Computed values

| formula | space group | system | method | remark | result |
|---|---|---|---|---|---|
| CsKBr2 | R-3m | at 2 GPa | GGA-PBEsol | - | lowest zone-center optical phonon frequency (negative if imaginary) 73.92 1/cm |
| Pd₄Si₃Ge | No. 6 | - | GGA-PBEsol | - | bulk modulus K 164 GPa |
| MoTaSi₂P₂ | No. 99 | - | GGA-PBEsol | - | elastic stiffness constant C33 414.0 GPa; elastic stiffness constant C44 111.8 GPa; polarization-averaged intraband plasma energy 3.459 eV; unscreened plasma energy in the basal plane 3.543 eV; intraband plasma frequency ω_p (E ∥ c) 3.286 eV; ⟨ρλ⟩ (orientational average) 18.04 10⁻¹⁶ Ω m² |
| TeO₃ (tellurium trioxide) | No. 167 | under uniaxial strain of +1% in the [0001] direction | GGA-PBEsol | - | lowest zone-center optical phonon frequency (negative if imaginary) 197.4 1/cm; relative permittivity ε_r (electronic contribution, averaged over directions) 5.390; directionally averaged long-wavelength refractive index 2.322 |
| CdLiKO₂ | No. 156 | - | GGA-PBEsol | - | effective mass of electrons 0.29 mₑ |
| La2Cu2GeZn | P-6m2 | - | r²SCAN | - | cell volume per atom 22 Å^3/atom |
| LiKRbP | No. 186 | - | HSE | - | lowest zone-center optical phonon frequency (negative if imaginary) 26.83 1/cm |
| SnGe | No. 187 | - | HSE | - | lowest zone-center optical phonon frequency (negative if imaginary) 38.19 1/cm |
| BeK₂Rb₂P₂ | No. 166 | - | DFT-LDA | - | effective mass of electrons 0.28 mₑ |
| MoSe₃ (molybdenum triselenide) | No. 14 | - | r²SCAN | without LO-TO splitting | highest Γ-point phonon frequency 280 1/cm |
| Li2Tl2STe3 | C2 | - | GW (G₀W₀@r²SCAN) | - | computed min. direct gap 1.535 eV |
| CuFr₅O₂Po | No. 123 | under uniaxial strain of +0.5% in the [110] direction | LC-ωPBE | - | computed min. direct gap 6.050 eV |